DFT results

## MgBe8C3N2 [P-3m1, trigonal]
r2SCAN+rVV10 results
mean atomic volume: 7.0 A^3/atom

## CrIr2O6 [Pnnm, orthorhombic]
r2SCAN+rVV10 results
formation energy: -1.42 eV per atom

## NaTlFeSc2S5 [P3m1, trigonal]
r2SCAN results
ρ: 4.17 g/cc
cohesive energy (E_coh): 4.59 eV per atom

## molybdenum sesquioxide [P6_322, hexagonal]
r2SCAN+U results
magnetic moment: 0.00 μB/atom

## BaTi2Se5 [I4/mmm]
r2SCAN results
mean atomic volume: 28.6 A^3/atom

## Cu3Si4CO12F2 [P-1, triclinic]
r2SCAN+U+rVV10 results
remark: the magnetic order is undecided
largest site-resolved magnetic moment: 0.76 μ_B
J_s: 0.13 T
energy by which FM order is favored over the best competing order: 0.0 meV per magnetic atom

## half-Heusler LiInGe
r2SCAN results
mean atomic volume: 21.0 A^3/atom

## Cu3SnO5 [Pna2_1, orthorhombic]
r2SCAN+U results
magnetic moment: 0.00 μB/atom